DFT results

compound & space group & theory & E$_{form}$ [eV atom⁻¹] \\
\hline
Ba2 Mg1 Sb2 & Pnma, No. 62 & r2SCAN+rVV10 & -1.15 \\